Simulation summary

| Compound | Symmetry | Case | Theory | Remark | Specific surface energy [J m⁻²] |
|---|---|---|---|---|---|
| V₄W₃Cr | #123 | (1 1 0) facet, 8.5 Å thick layer | HSE06 | doubtful: it includes the strain energy of another functional's geometry | 3.2 |
| ordered In₀.₂Al₀.₈P₀.₂Sb₀.₈ | #82 | (1 0 0) facet, 4.8 Å thick layer | PBEsol | - | 0.9 |
| Y₃Ru₂Zn | #123 | (1 1 0) facet, 9.6 Å thick layer | optB86b-vdW | doubtful: it includes the strain energy of another functional's geometry | 1.6 |
| Pd₂Au₂AgCu₂ | #12 | (0 0 1) facet, 5.9 Å thick layer | r2SCAN+SOC | - | 1.5 |
| AgF₂ (silver(II) fluoride) | #140 | (1 0 0) facet, 8.3 Å thick layer | PBEsol | - | 0.2 |
| ThRh₂B₂C | #139 | (1 0 0) facet, 5.8 Å thick layer | HSE06 | doubtful: it includes the strain energy of another functional's geometry | 2.4 |
| IrB₃ | #187 | (112̄0) facet, 8.7 Å thick layer | SG4 | - | 2.4 |
| Y₆AuSe₅ | #12 | (0 1 0) facet, 12.1 Å thick layer | HSE06 | doubtful: it includes the strain energy of another functional's geometry | 0.9 |
| Cd₂HgTe₃ | #36 | (1 1 0) facet, 13.8 Å thick layer | rev-vdW-DF2 | doubtful: it includes the strain energy of another functional's geometry | 0.2 |
| Zr₃W₃N₄ | #5 | (1 0 0) facet, 3.9 Å thick layer | HSE06 | doubtful: it includes the strain energy of another functional's geometry | 2.2 |
| orthorhombic yttrium nickelate | - | (0 0 1) facet, 10.3 Å thick layer | r2SCAN+rVV10 | doubtful: it includes the strain energy of another functional's geometry | 1.8 |
| TaMoO₄ | #109 | (1 1 0) facet, 9.7 Å thick layer | PET-OMAD-S (machine-learned potential) | - | 1.4 |
| TaW₄Mo | #11 | (0 0 1) facet, 15.5 Å thick layer | r2SCAN+rVV10 | - | 3.8 |
| SrAu₃Sn₃ | #59 | (0 0 1) facet, 9.5 Å thick layer | r2SCAN | - | 0.5 |
| MnPd₄Al₅ | #123 | (1 0 1) facet, 11.8 Å thick layer | PBEsol | - | 2.0 |
| Ti₂RuNiSb₂ | #122 | (1 1 0) facet, 8.5 Å thick layer | r2SCAN+rVV10 | - | 1.9 |
| Sc₂InN₃ | #129 | (1 0 0) facet, 9.6 Å thick layer | SevenNet-0 (machine-learned potential) | - | 1.8 |
| NpOSe | #129 | (1 0 0) facet, 3.8 Å thick layer | PBEsol | - | 0.6 |
| CdSbP | #5 | (1 0 0) facet, 4.4 Å thick layer | PET-OMAD-S (machine-learned potential) | - | 0.4 |
| Ni₄CuSe₈ | #216 | (0 0 1) facet, 14.8 Å thick layer | HSE12 | doubtful: it includes the strain energy of another functional's geometry | 0.3 |
| Ba₃Ga₂ | #15 | (1 1 0) facet, 18.4 Å thick layer | r2SCAN+SOC | doubtful: it includes the strain energy of another functional's geometry | 0.4 |
| ZrTa2Si2 | P4/mbm | (100) surface, 10.3 Å film | r2SCAN+D3(BJ)-ATM+SOC | doubtful: it includes the strain energy of another functional's geometry | 2.9 |
| ScPdP | Pnma | (001) surface, 7.4 Å film | PBEsol | - | 2.0 |
| Ba₂YO₃F | #129 | (1 0 0) facet, 10.8 Å thick layer | PBEsol | - | 0.6 |
| SrCuMnSe₃ | #11 | (0 1 0) facet, 5.9 Å thick layer | SevenNet-l3i5 (machine-learned potential) | - | 0.4 |
| Na₂Li₂NpO₅ | #8 | (0 1 0) facet, 4.5 Å thick layer | PBEsol | - | 0.5 |
| Nb2Mo3 | C2/m | (100) surface, 19.4 Å film | r2SCAN | - | 2.8 |
| CoNbGe₂ | #129 | (1 0 0) facet, 9.2 Å thick layer | PBEsol | - | 2.1 |
| Ru₃Rh₃Co₂ | #166 | (112̄0) facet, 4.0 Å thick layer | SevenNet-l3i5 (machine-learned potential) | - | 2.5 |
| CdSn₄Se₅ | #87 | (1 0 0) facet, 9.3 Å thick layer | TM | doubtful: it includes the strain energy of another functional's geometry | 0.4 |
| TiVCoAl | #216 | (1 1 0) facet, 10.5 Å thick layer | LDA | doubtful: it includes the strain energy of another functional's geometry | 2.4 |
| Cr₃Pd₂ | #139 | (1 1 0) facet, 5.9 Å thick layer | PBEsol | doubtful | 2.4 |